Calculated properties

When SnS (Pnma) is measured, the formation enthalpy is -0.527 eV/atom (298 K). PBE predicts that α-tin monosulfide has an enthalpy of formation of -0.46 eV per atom.